formula & space group & case & method & remark & result \\
\hline
rhodium silicide & Pnma, no. 62 & Cu$_\text{i}$ & optB86b-vdW on r2SCAN geometries & not checked against measurements & solution energy (against bulk Cu) 1.91 eV \\
TiAlN$_{2}$ & I4$_{1}$/amd, no. 141 & iodine trapped by the titanium vacancy, I next to 6 N and 3 Ti, one Al atom moved from its own site to a site of Ti, including the vacancy's formation, I taken from HI with release of H2, removed Ti referred to the pure element & r2SCAN & not checked against measurements & solution energy (without zero-point energy) 12.74 eV; solution energy (with zero-point energy) 12.77 eV \\
vanadium monocarbide & Fm-3m, no. 225 & fluorine trapped by the carbon vacancy, 6 V and 12 C around F, counting C vacancy formation relative to pure C, F supplied by HF with loss of H$_{2}$ & r2SCAN+rVV10 on rescaled r2SCAN geometries & not checked against measurements; run without spin, though r2SCAN would give the crystal moments & solution energy (without zero-point energy) -0.55 eV; solution energy (with zero-point energy from r2SCAN) -0.62 eV \\
extra Ti atom in porous organosilicate glass (SiCOH) with two methyl groups to three Si & - & q = +1, E$_{F}$ = E$_{g}$/2 above the VBM, average of the lowest-energy sites of all cells & r2SCAN & not checked against measurements; the glass is a bond-switching model & solution energy (against bulk Ti) 1.63 eV; solution energy (against a free Ti atom) -3.01 eV \\
IrSi & Pnma & Pd on Si's site & r2SCAN & not checked against measurements & solution energy (against bulk Pd and bulk Si) 3.06 eV \\
glassy GeO$_{2}$ & - & one H2 molecule, most stable site in a single supercell, center 2.91 Å from the nearest unperturbed host atom, shortest guest–host distance d(H–O) = 2.69 Å & r2SCAN+rVV10 & not checked against measurements; a learned potential made the glass & solution energy (from the free gas, negative if bound) -0.13 eV; zero-point correction to the solution energy 0.07 eV \\
palladium silicide & P-62m, no. 189 & Re$_\text{Si}$, most stable of the symmetry-inequivalent sites & RPBE on r2SCAN geometries & not checked against measurements & solution energy (against bulk Re and bulk Si) 4.06 eV \\
dinickel silicide & Pnma, no. 62 & Cu$_\text{Ni}$, most stable of the symmetry-inequivalent sites, chemical-potential limits from the pure elements or the onset of spontaneous vacancies, other compounds neglected & optB86b-vdW on r2SCAN geometries & not checked against measurements & solution energy (Ni-rich, Cu from bulk Cu) 0.81 eV; solution energy (Si-rich, Cu from bulk Cu) 0.01 eV \\
glassy Na$_{2}$Si$_{2}$O$_{5}$ & - & one H2 molecule, most stable site in a single supercell, center 2.83 Å from the nearest unperturbed host atom, shortest guest–host distance d(H–O) = 2.53 Å & r2SCAN on r2SCAN+rVV10 geometries & not checked against measurements; a learned potential made the glass & solution energy (from the free gas, negative if bound) -0.08 eV \\
niobium trialuminide & I4/mmm, no. 139 & Be$_\text{Nb}$, rich limits from the elemental reference phases or the onset of spontaneous vacancy formation, neglecting secondary compound phases & r2SCAN & not checked against measurements & solution energy (Nb-rich, Be from bulk Be) 3.92 eV; solution energy (Al-rich, Be from bulk Be) 1.99 eV \\
Sn atom inserted into amorphous Zr$_{2}$Al$_{2}$O$_{7}$ & - & q = +3, E$_{F}$ = E$_{g}$/2 above the VBM, average of the lowest-energy sites of all cells & r2SCAN & not checked against measurements; a learned potential made the glass & solution energy (against bulk Sn) 2.01 eV; solution energy (against a free Sn atom) -1.12 eV \\
Ti5Si3 & P63/mcm & interstitial S, most stable site, S next to 6 Ti, S taken from S2 gas & r2SCAN & not checked against measurements & solution energy (without zero-point energy) -3.74 eV; solution energy (with zero-point energy) -3.70 eV \\
iridium dioxide & P4$_{2}$/mnm, no. 136 & Cr$_\text{Ir}$, rich limits from the elemental reference phases or the onset of spontaneous vacancy formation, neglecting secondary compound phases & r2SCAN & not checked against measurements & solution energy (Ir-rich, Cr from bulk Cr) -3.84 eV; solution energy (O-rich, Cr from bulk Cr) -6.70 eV \\
CoSi2 & Fm-3m & Y on Si's site & RPBE on r2SCAN geometries & not checked against measurements & solution energy (against bulk Y and bulk Si) 1.87 eV \\
titanium disilicide & Cmcm, no. 63 & Ge$_\text{Si}$, most stable of the symmetry-inequivalent sites, chemical-potential limits from the pure elements or the onset of spontaneous vacancies, other compounds neglected & optB86b-vdW on r2SCAN geometries & not checked against measurements & solution energy (Ti-rich, Ge from bulk Ge) -0.58 eV; solution energy (Si-rich, Ge from bulk Ge) 0.26 eV \\
zirconium mononitride & Fm-3m, no. 225 & vanadium-for-Zr substitution & optB86b-vdW on r2SCAN geometries & not checked against measurements & solution energy (against bulk V and bulk Zr) 2.13 eV \\
niobium disilicide & P6$_{2}$22, no. 180 & Y$_\text{Si}$ & optB86b-vdW on r2SCAN geometries & not checked against measurements & solution energy (against bulk Y and bulk Si) 2.58 eV \\
an extra La atom in amorphous TiB2 & - & relaxed from the largest voids, mean over sites & PBEsol on r2SCAN geometries & not checked against measurements; a learned potential made the glass; the glass settled further at some sites & solution energy (against bulk La) 0.39 eV \\
ScAl & Pm-3m, no. 221 & Fe$_\text{Sc}$, rich limits from the elemental reference phases or the onset of spontaneous vacancy formation, neglecting secondary compound phases & optB86b-vdW on r2SCAN geometries & not checked against measurements; may not be converged with the cell's size & solution energy (Sc-rich, Fe from bulk Fe) 1.36 eV; solution energy (Al-rich, Fe from bulk Fe) 0.40 eV \\
vanadium mononitride & P-6m2, no. 187 & Pt$_\text{N}$, rich limits from the elemental reference phases or the onset of spontaneous vacancy formation, neglecting secondary compound phases & r2SCAN & not checked against measurements; may not be converged with the cell's size & solution energy (V-rich, Pt from bulk Pt) 7.28 eV; solution energy (N-rich, Pt from bulk Pt) 9.99 eV \\
Ti2CN & I41/amd & Li on Ti's site, an ordered alloy & optB86b-vdW on r2SCAN geometries & not checked against measurements & solution energy (against bulk Li and bulk Ti) 3.16 eV \\
interstitial Ti atom in organosilicate glass (SiCOH) with a single methyl group per Si & - & q = +1, E$_{F}$ = E$_{g}$/2 above the VBM, average of the lowest-energy sites of all cells & DD-PBE0 on r2SCAN geometries & not checked against measurements; the glass is a bond-switching model & solution energy (against a free Ti atom) -2.84 eV \\
single La impurity atom in densified SiO$_{2}$ glass & - & q = +1, E$_{F}$ = E$_{g}$/2 above the VBM, average of the lowest-energy sites of all cells & DD-PBE0 on r2SCAN geometries & not checked against measurements; the glass is a bond-switching model & solution energy (against a free La atom) -5.91 eV \\
nickel disilicide & Fm-3m, no. 225 & Au$_\text{Si}$, rich limits from the elemental reference phases or the onset of spontaneous vacancy formation, neglecting secondary compound phases & optB86b-vdW on r2SCAN geometries & not checked against measurements & solution energy (Ni-rich, Au from bulk Au) -0.39 eV; solution energy (Si-rich, Au from bulk Au) 0.10 eV \\